Computed values

| Compound | Symmetry | System | Functional | E_surf [J/m^2] |
|---|---|---|---|---|
| Ni2Co2Fe | I4mm, tetragonal | (110)-oriented surface, thickness t = 5.2 Å | PET-OMat-S (machine-learned potential) | 2.53 |